DFT results

GGA-PBEsol predicts that Mg2CdHgZnSe5 in Cm (remark: doubtful) has an orientationally averaged electronic relative permittivity εr,∞ of 7.027 and an isotropically averaged refractive index n(λ → ∞) of 2.651. optB88-vdW predicts that HfZrCN in P4/mmm has a N(E) within ~0.2 eV of EF of 0.239 states/eV per atom and a Fermi-surface average of vF of 8.462 10⁵ m/s. HSE predicts that Bi2O2Se in I4/mmm (+1% uniaxial strain along [100], other dimensions held) has a theoretical E_gap of 0.97 eV. GGA-PBEsol gives CsKTe in F-43m a volume of 51.1 A^3/atom. LAK gives Pb4ZnS3Se2 in R3m (remark: doubtful: it includes the strain energy of another functional's geometry) an E_form of -0.68 eV per atom. N12 gives FrCs3I4 in Cmmm (remark: without LO-TO splitting) a highest Γ-point phonon frequency of 58 1/cm. HSE predicts that ScVB4 in P6/mmm (remark: doubtful: it includes the strain energy of another functional's geometry) has an E_form of -0.90 eV per atom. r²SCAN predicts that Sr2ScNbO6 in R-3 (on the lattice of Sr2ScBiO6) has an orientationally averaged electronic relative permittivity εr,∞ of 4.512, an isotropically averaged refractive index n(λ → ∞) of 2.124 and a birefringence (ne − no) of -0.019. GGA-PBEsol predicts that Ba3PdO4 in I4/mmm has a GH of 32.97 GPa, a Hill-averaged Young's modulus of 88.17 GPa, a C11 of 206.5 GPa, a C12 of 117.8 GPa and a C13 of 31.16 GPa. GGA-PBEsol predicts that Sc3InO in Pm-3m (remark: without LO-TO splitting) has a highest Γ-point phonon frequency of 471 1/cm. LDA gives Al3NP2 in P-4m2 (+1.5% uniaxial strain along [001]) a theoretical direct band gap of 0.245 eV. r²SCAN+D3(BJ) gives SiI4 (silicon tetraiodide) in I-42m a theoretical E_gap of 2.72 eV. r²SCAN predicts that Li2MgThTe4 in P2/m has an E_form of -1.22 eV per atom. PET-MAD-S 1.6+D3(BJ) (machine-learned potential) gives Ga3B2As5 in Imm2 a directionally averaged lattice thermal conductivity κL at room temperature of 37.28 W/m·K and an isotopically pure lattice thermal conductivity κ_pure at room temperature, averaged over x, y and z of 38.28 W/m·K. PET-MAD-S 1.6 (machine-learned potential) gives V2S3 in R-3c a frequency of the lowest Γ-point optical mode (negative values denote imaginary frequencies) of 157.0 1/cm. vdW-DF-cx gives IrB (iridium monoboride) in Cmcm a theoretical E_gap of 0.00 eV. PET-OMAD-S (machine-learned potential) predicts that BaYIn2 in P4/mmm (remark: without LO-TO splitting) has a highest Γ-point phonon frequency of 127 1/cm. optB88-vdW predicts that Zr3PdAu5Al3 in Imm2 has a volume of 18.1 A^3/atom. HSE gives Sb2AlP2As in P-3m1 (remark: without LO-TO splitting) a highest Γ-point phonon frequency of 251 1/cm. HSE predicts that BaSrPb in F-43m has a volume of 47.6 A^3/atom. GGA-PBEsol gives Na3LiB2F10 in C2/m an E_form of -2.90 eV per atom. r²SCAN gives Ti6N in P-31m (+1% biaxial strain in the (0001) plane) an out-of-plane strain normal to (0001) of -0.584 %. r²SCAN predicts that LuCuO2 in R-3m has a frequency of the lowest Γ-point optical mode (negative values denote imaginary frequencies) of 112.9 1/cm. r²SCAN+D3(BJ)-ATM gives La2SeSO6Cl2 in Pm (remark: doubtful) an effective mass of electrons of 3.19 m_e. SevenNet-l3i5 (machine-learned potential) predicts that CaMgIn2 in Fm-3m has a longitudinal wave velocity of the polycrystalline aggregate of 3.129 km/s, a transverse acoustic velocity vT in polycrystalline form of 1.175 km/s and a Debye temperature ΘD from the average sound velocity of 134.6 K. LAK predicts that CaLaPTe in R3m has a theoretical direct band gap of 1.931 eV. GGA-PBEsol predicts that LuZrGe in P4/nmm has a C33 of 205.8 GPa, a C44 of 52.40 GPa, a direction-averaged ωp of 3.327 eV, a Drude plasma frequency for light polarized in the basal plane of 3.671 eV, an intraband plasma energy for polarisation parallel to the c axis of 2.499 eV and a direction-averaged ρλ of 17.06 10⁻¹⁶ Ω m². LDA gives SrAg2Sn2 in I4/mmm a N(E) within ~0.2 eV of EF of 0.345 states/eV per atom. Stillinger-Weber (force field) gives Cd3Hg3SeTe5 in Pmm2 a bulk modulus B0 of 44 GPa. LDA predicts that SrOs2O6 in P-31m (+1% biaxial strain in the (0001) plane) has an elastic strain energy of 2.390 meV atom⁻¹ and a half-trace of the in-plane stress tensor (compression negative) of 2.868 GPa. r²SCAN gives tetragonal perovskite SnTiO3 a volume of 13.3 A^3/atom. r²SCAN gives Mg2CdC3N6 in C2/m a longitudinal wave velocity of the polycrystalline aggregate of 6.571 km/s, a transverse acoustic velocity vT in polycrystalline form of 3.006 km/s and a Debye temperature ΘD from the average sound velocity of 445.6 K.